{"compound": "transition state of the gas-phase ligand exchange Ir(acac)(cod) + TiCl4 → Ir(cod)Cl + Ti(acac)Cl3", "system": "singlet path, step 1 of 2; acac: acetylacetonate, cod: 1,5-cyclooctadiene", "method": "ωB97X-D3(BJ)", "Ir-O distance (bond that the reaction breaks) [Å]": 2.11, "Ir-O Mayer bond order (bond that the reaction breaks)": 0.34, "Ti-Cl distance (bond that the reaction breaks) [Å]": 2.32, "Ti-Cl Mayer bond order (bond that the reaction breaks)": 0.85, "Ir-Cl distance (bond that the reaction forms) [Å]": 2.51, "Ir-Cl Mayer bond order (bond that the reaction forms)": 0.32}
{"compound": "the reactant complex of the gas-phase protolysis Ir(acac)(cod) + (CH3)3CNH2 → Ir((CH3)3CNH)(cod) + Hacac", "system": "singlet; Hacac: acetylacetone (enol), acac: acetylacetonate, cod: 1,5-cyclooctadiene", "method": "ωB97X-D3(BJ)", "Ir-O distance (bond that the reaction breaks) [Å]": 2.07, "Ir-O Mayer bond order (bond that the reaction breaks)": 0.68, "H-N distance (bond that the reaction breaks) [Å]": 1.02, "H-N Mayer bond order (bond that the reaction breaks)": 0.93, "Ir-N distance (bond that the reaction forms) [Å]": 2.32, "Ir-N Mayer bond order (bond that the reaction forms)": 0.26}